Calculated properties

Crystal, System, Method, Remark, Segregation energy relative to a substitutional site in bulk Mo (negative = favorable segregation) [eV]
Li segregant at the Σ3 (111)[1-10] STGB in bcc Mo, "substituting for Mo 1.9 Å from the boundary plane, one solute atom per 0.69 nm²", r2SCAN meta-GGA, this method missed its lab check, -0.18